Q: What does r2SCAN ΔSCF give for a Ga atom (neighbours O at 1.83, 1.91, 1.94 and 2.23 Å; H at 1.63 Å; nearest metal In at 2.84 Å; 1.63 Å from the defect) at an O vacancy holding one H (charge -1; as H on metal; the missing O was bonded to 2 In, 1 Ga and 1 Zn; nearest metals Ga at 1.9 Å, Zn at 2.1 Å, In at 2.2 Å, In at 2.4 Å and In at 3.6 Å) in amorphous 3:2:1 indium-gallium-zinc oxide (remark: not checked against measurements; a learned potential made the glass; it may ionize in a larger cell; metals trap two of the electrons, and in HSE06 such forms are almost never as stable as charge +1; without the cell's charged background, about 0.2 eV higher per unit of positive charge)?
A: The Ga 2p binding energy relative to the average for gallium in the defect-free film is -0.27 eV.

Task: estimate the r2SCAN on r2SCAN+rVV10 geometries result for a surface Si atom (bonded to 4 Ti, and to Hf of the adsorbate; 0.1 Å above the adsorbate-free surface's top heavy atom) beside intact adsorbed HfCp(NMe2)3 on clean (001)-oriented C54 TiSi2 surface (0.64 nm⁻² coverage) (remark: the thin slab distorts; the surface is metastable, as it has a lower form; partly dissociated, with a bond stretched by over 18%; at best metastable, as a reacted form is lower).
Answer: ground-state q_Bader(Si) -0.70 e and QTAIM charge of Si in the presence of the core hole, including the hole's charge -1.13 e

Task: estimate the LAK on r2SCAN geometries result for an H atom (neighbours In at 1.89 Å (which has 5 O), In at 1.93 Å (5 O), In at 2.31 Å (5 O); nearest O at 2.53 and 2.57 Å) at an O vacancy with one H 3.7 Å away (charge +1; as H on metal; the missing O was bonded to 3 In and 1 Zn; the metals nearest to the vacant site are Zn at 1.6 Å, In at 2.1 Å, In at 2.6 Å, Zn at 3.0 Å and In at 3.0 Å) in amorphous In-Ga-Zn oxide (In:Ga:Zn = 5:1:3) (remark: such values missed their lab check, which had only other elements; a learned potential made the glass).
Answer: ²H quadrupolar coupling constant (C_Q) 0.040 MHz and ηQ 0.52

Task: estimate the r2SCAN+rVV10//rev-vdW-DF2 result for the dissociation of adsorbed SiClN(CH3)2 into adsorbed SiN(CH3)2 and Cl on Ni/Si-terminated NiSi(010) (b < a < c setting) (remark: not checked against measurements).
Answer: energy change of the surface reaction, each species adsorbed on its own 0.07 eV

Task: estimate the PBEsol ΔSCF on r2SCAN+rVV10 geometries result for a surface Co atom (bonded to 9 Co, and to Cl of the adsorbate; level with the adsorbate-free surface's top heavy atom; one of 9 alike) beside the adsorbed product of the step MoCl3* → MoCl2* + Cl* (earlier: MoCl5 dissociates at its bond to Cl, then the fragment gives Cl to the face) on adsorbate-free Co (0001) facet (1.19 nm⁻² coverage) (remark: its lab check passed, but had no case like this; the product may have lower forms; about the mean of a spin-split line).
Answer: Co 2p3/2 chemical shift referenced to the substrate's own Co 2p3/2 line -0.24 eV

Task: estimate the TASK on r2SCAN geometries result for vanadium-doped germanium (Fd-3m) with a substitutional dopant concentration of 3.4×10²⁰ cm⁻³ (0.781 at.%) (periodic neutral impurities, r2SCAN lattice of the undoped host, spin-orbit coupling neglected, conduction band minimum taken at the L point) (remark: the same calculation in HSE06 missed its lab check; the band edge that is followed isn't the host's outermost in this method).
Answer: calculated doping-induced band gap change between the host-like band edges 0.080 eV

Task: estimate the r2SCAN+rVV10 result for a free-standing La2O3 (10-11) thin film of 6 cation layers (hexagonal, P-3m1) (5 H2O adsorbed per side per 55 Å², (2×1) surface unit cell, indices of the 3.9 × 3.9 × 6.1 Å bulk cell) (remark: the same calculation in HSE06 missed its lab check; sensitive to the arrangement of H; the k-mesh can miss a band edge).
Answer: E_vac − E_VBM(bulk) averaged over both surfaces 5.75 eV

Task: estimate the DFT (PBEsol) result for the band of the N-H stretch of NH bonded to three Ti (7 modes per cell) at the reacting site before the step N-H* + MoO2Cl2 → N-MoO2Cl* + HCl on TiN(111) (1 ML NH on the next-layer N sites) (cell covering 0.9 square nanometres) (remark: an idealized termination).
Answer: bond length averaged over the stretching bonds 1.024 Å